Calculations on AlSeSi [R-3m, no. 166] with TASK yield a mean electron mass of 0.62 electron masses.
With N12, we obtain for indium phosphate [C2221, no. 20] (remark: doubtful: it relaxed to a cell whose proportions differ from the given one's by over 8%) a mean electron mass of 0.68 electron masses.
Calculations on HgInPSe [R3m, no. 160] with r2SCAN (remark: doubtful: the gap is so narrow that the bands may be inverted) yield a mean electron mass of 0.03 electron masses.
Calculations on zinc molybdate [I41/a, no. 88] with vdW-DF3-opt2 yield a mean electron mass of 0.97 electron masses.
Calculations on B2BaO7Sb2 [R32, no. 155] with PBEsol yield a mean electron mass of 0.63 electron masses.
With PBEsol, we obtain for LuO4Y [C2/m, no. 12] (remark: doubtful) a mean electron mass of 3.01 electron masses.
Calculations on HfS4Se2Sn2 [P-3m1, no. 164] with HSE06+D3(BJ) yield a mean electron mass of 0.46 electron masses.
Calculations on Al2N4ScY [P2/m, no. 10] with mBEEF yield a mean electron mass of 0.39 electron masses.
With LAK, we obtain for AlMgRhTi [F-43m, no. 216] a mean electron mass of 1.38 electron masses.
Calculations on ordered NaRbS0.5Se0.5 [P4mm, no. 99] with PBEsol yield a mean electron mass of 0.27 electron masses.
Calculations on NaBTiO4 [I-4] with HISS yield a mean electron mass of 2.89 electron masses.
With PBEsol, we obtain for BaHfSe3 [R-3c, no. 167] (remark: doubtful) a mean electron mass of 0.26 electron masses.
Calculations on SrBa3S4 [P4/mmm] with LMBJ (remark: doubtful) yield a mean electron mass of 0.54 electron masses.
With BEEF-vdW, we obtain for RbGeH2 [C2] a mean electron mass of 0.42 electron masses.
Calculations on AuK3S2 [R-3c, no. 167] with SOGGA11 yield a mean electron mass of 0.60 electron masses.
Calculations on Ag2Cl6NaTl [R3, no. 146] with WC yield a mean electron mass of 0.49 electron masses.
With AM05, we obtain for AgI4InRb2 [P2/m, no. 10] a mean electron mass of 0.46 electron masses.
With vdW-DF-cx, we obtain for Cd3Mg2Se4Te2Zn [P1, no. 1] a mean electron mass of 0.12 electron masses.
Calculations on ordered Mg0.4Cd0.2Zn0.4Se [I-4m2, no. 119] with HISS yield a mean electron mass of 0.17 electron masses.
With PBEsol, we obtain for ordered Ga0.75Al0.25As0.25Sb0.25P0.5 [Pmm2, no. 25] (remark: doubtful) a mean electron mass of 0.11 electron masses.
With r2SCAN+D3(BJ), we obtain for BiOSbSr4 [I4mm, no. 107] a mean electron mass of 0.24 electron masses.
Calculations on Ba4BiOP [I4mm, no. 107] with rMGGAC yield a mean electron mass of 0.29 electron masses.
Calculations on CaGeSr [F-43m, no. 216] with LDA yield a mean electron mass of 0.47 electron masses.
Calculations on ordered Mg0.5Zn0.5Se [R-3m, no. 166] with r2SCAN+D3(BJ) yield a mean electron mass of 0.24 electron masses.
Calculations on ordered In0.2Al0.8As0.8P0.2 [R3m, no. 160] with r2SCAN yield a mean electron mass of 0.34 electron masses.
Calculations on CdHgSb4S8 [C2/m] with r2SCAN+D3(BJ) yield a mean electron mass of 0.31 electron masses.
With r2SCAN, we obtain for AlGa3In2N6 [P1, no. 1] a mean electron mass of 0.15 electron masses.
With LDA, we obtain for AlBaH6Na [F-43m, no. 216] a mean electron mass of 0.41 electron masses.
With r2SCAN, we obtain for NaAcPH [P4/nmm] a mean electron mass of 0.38 electron masses.
With r2SCAN, we obtain for NbPRu [F-43m, no. 216] a mean electron mass of 0.28 electron masses.
Calculations on In8NP7 [P-4m2, no. 115] with r2SCAN+D4 yield a mean electron mass of 0.05 electron masses.
With r2SCAN, we obtain for AsB3PSb [P3m1, no. 156] a mean electron mass of 0.32 electron masses.